First-principles data

crystal & symmetry & system & theory & remark & result & experiment \\
\hline
Ca$_{2}$NiCu & #160 & - & WC & without LO-TO splitting & highest Γ-point phonon frequency 259 cm^-1 & - \\
alpha-calcium difluoride (311) & - & 4.9 Å thick & r2SCAN+D4 & - & VBM depth below vacuum 6.94 eV & CaF2 (Fm-3m): ionisation energy = 11.96 eV (printed as work function, counted from valence band top) \\
Co$_{3}$RhCu$_{4}$Al$_{8}$ & #44 & - & LDA & doubtful: it includes the strain energy of another functional's geometry & ΔH$_{mix}$ relative to RhCuAl$_{2}$ (Cmme) and CoCuAl$_{2}$ (Cmme) 5.355 meV atom⁻¹ & - \\
Hg3Zn4Te7 & Cm & Cd substituting for Zn (site 4 of 4), 1 in 12 & r2SCAN+D4 & - & substitution energy -0.04 eV & - \\
AlFeNi$_{2}$C & #123 & - & r2SCAN & doubtful & elastic stiffness constant C$_{44}$ 71.56 GPa; ν$_{VRH}$ 0.296; aggregate compressional wave velocity V$_{P}$ 6.972 km/s; S-wave velocity of the polycrystalline material 3.753 km/s; θ$_{D}$^el 568.0 K & - \\
SnHgS$_{2}$ (11$\bar{2}$0) & #164 & 9.1 Å thick & HSE06 & - & surface energy σ 0.31 J/m2 & - \\
CoPt$_{3}$Ni$_{4}$ & #8 & Ga dopant on a Pt site (Ga$_{Pt}$) (site 3 of 3), substituted fraction x = 1/12 & r2SCAN & - & density of electronic states g(E) within roughly 0.4 eV on either side of the Fermi level 0.925 states/eV per atom; spin polarisation near the Fermi level -64.23 %; total spin moment per cell 23.36 Bohr magnetons; maximum local spin moment 2.118 Bohr magnetons & - \\
SnTe3 & P4/mmm & (110) surface, 15.7 Å film & r2SCAN & - & average nearest-neighbor distance 3.078 angstrom; film thickness measured between the outermost atomic centers 12.69 angstrom; smallest interatomic separation 3.019 angstrom & - \\
RbZn$_{4}$P$_{3}$ & #166 & Sb dopant on a P site (Sb$_{P}$) (4-fold site), substituted fraction x = 1/12 & r2SCAN & - & substitution energy 0.99 eV & - \\
Co$_{2}$Pt$_{2}$NiAl & #12 & - & r2SCAN+rVV10 & - & density of electronic states g(E) within roughly 0.2 eV on either side of the Fermi level 0.707 states/eV per atom; spin polarisation near the Fermi level -53.92 %; maximum local spin moment 2.026 Bohr magnetons & - \\
Mn5Si3-type Zr$_{5}$Si$_{3}$ & #193 & - & SOGGA11 & - & density of electronic states g(E) within roughly 0.4 eV on either side of the Fermi level 0.526 states/eV per atom & - \\
AgS$_{2}$ (001) & #205 & 9.2 Å thick & PBEsol & - & density of electronic states g(E) within roughly 0.2 eV on either side of the Fermi level 0.572 states/eV per atom & - \\
CaYCu2Ge2 & P-3m1 & (11-20) surface, 4.2 Å film & PBEsol & - & surface energy σ 1.33 J/m2 & - \\
Ag$_{6}$AsPO$_{8}$ & #146 & - & r2SCAN & - & hole conductivity effective mass (directional harmonic mean) 2.064 mₑ; median of the optical transition energies 7.028 eV; ΔH$_{mix}$ relative to Ag$_{3}$PO$_{4}$ (R3c) and Ag$_{3}$AsO$_{4}$ (R3c) 2.417 meV atom⁻¹ & - \\
Sr$_{2}$SnTe$_{3}$ & #15 & - & r2SCAN & - & V/N 36.7 Å³/atom & - \\
Pd2Au2Cu & C2/m & - & optB88-vdW & doubtful: it includes the strain energy of another functional's geometry & E$_{form}$ -0.09 eV atom⁻¹ & - \\